Simulation summary

With r²SCAN+rVV10//rev-vdW-DF2, we obtain for RuCl2(CO)3 on B-precovered Ru(0001) (23.6 B/nm²) (1.02 nm² cell) (remark: the same calculation in rev-vdW-DF2 missed its lab check on clean surfaces; the surface itself rearranges; an adsorbed state may be short-lived; it may split as it lands; the layer has a lower arrangement that the search missed; the search may have missed a lower arrangement of the layer) a change in adsorption energy from the clean surface (positive if weaker) of 2.65 eV.
With RPBE//rev-vdW-DF2, we obtain for MoF5 adsorbed on Mo(110) precovered with 10.7 CO per nm² (1.12 nm² cell) (remark: the same calculation in rev-vdW-DF2 missed its lab check on clean surfaces; an adsorbed state may be short-lived; it may split as it lands; it binds differently on the clean surface) a change in adsorption energy from the clean surface (positive if weaker) of 3.43 eV.